crystal, symmetry, theory, result, expt.
CaV₂O₄, R3m, HSE06 hybrid DFT, computed E_gap 2.6 eV, "CaV2O4 (Pnma): optical gap 0.07 eV (onset of optical conductivity, optical conductivity from reflectivity)"
Ba₃MnUS₆, R-3c, r²SCAN+rVV10, "bulk modulus divided by modulus of rigidity 1.72; v_l 4.36 km s⁻¹; speed of sound (transverse waves) 2.50 km s⁻¹; mean sound speed 2.77 km s⁻¹; θ_D 279 K; κ_ph,min 0.59 W/(m·K)", -